First-principles data

* K2RbH2F [I4/mmm, no. 139]: MS1 volume 23.2 Å3/atom
* Sr2Bi2O7 (strontium bismuth oxide) [Imma, no. 74], -0.8% strain applied along the [001] axis: PBEsol volume 15.0 Å3/atom
* YNiAs (yttrium nickel arsenide) [P6_3/mmc, no. 194]: LDA volume 17.2 Å3/atom
* InAl2P3 [I-4m2], at 6 GPa: PET-OMAD-S (machine-learned potential) volume 20.5 Å3/atom